Calculated properties

When an O atom (in H2HfO2; bonded to H and Hf; one of 2 alike) of the adsorbed product of the step O-H* + O-Hf(OH)3* → (O)2Hf(OH)2* + H2O (earlier: HfCl4 binds at O-H and loses Cl as HCl, then H2O replaces the grafted group's Cl with OH, releasing HCl (three times)) on OH-terminated amorphous SiO2 (4.1 OH nm⁻²) (coverage 0.69 per nm²) is calculated with HSE06 ΔSCF on r²SCAN+rVV10 geometries (remark: not checked against measurements; one small patch, and a learned potential made the glass; the surface is metastable, as it has a lower form; the product may have lower forms), the XPS chemical shift of O 1s vs. O bonded to 2 H in H2O(g) is -1.96 eV.
We ran HSE06 on B_S in Ge4Se3S [P-1, triclinic] (an ordered alloy) and found that its emission FWHM at room temperature for electron capture in charge state -1 is 0.26 eV.